Simulation summary

When Pt_Si at the vacancy-type Frank partial in silicon in Fd-3m (Burgers vector 1/3⟨111⟩, line along ⟨110⟩, fault plane (111), core structure: 5/7 ring, with every atom fourfold, one defect per 15.4 Å of line) is calculated with HSE06 on r2SCAN geometries (remark: the same calculation in r2SCAN missed its lab check), the binding energy to the dislocation (positive = attractive) at a Fermi level 0.17 eV above the VBM is 1.50 eV and the binding energy to the dislocation (positive = attractive) at a Fermi level 0.92 eV above the VBM is 1.93 eV.

We ran dielectric-dependent r2SCAN hybrid on r2SCAN geometries on B_C at the C core of the 90° Shockley partial dislocation in silicon carbide in F-43m (Burgers vector 1/6⟨112⟩, line along ⟨110⟩, glide plane (111), core structure: glide set, with the double-period reconstruction, one defect per 12.3 Å of line) (remark: the same calculation in r2SCAN missed its lab check in Si) and found that its dislocation binding energy with the Fermi level at the middle of the band gap, positive if attractive, defect charge -1 in the bulk and 0 at the dislocation core is 1.64 eV.